Computed values

At the DFT (PBEsol) level, nitratine (sodium nitrate) in R-3c ((0001) biaxial strain, ε_∥ = +1.5%, ε_⊥ = 0) shows a calculated band gap E_g of 3.01 eV.
At the r2SCAN meta-GGA level, a 2D slab of NbSTe shows a density of states N(E) averaged over approximately E_F ± 0.2 eV of 1.107 states/eV per atom.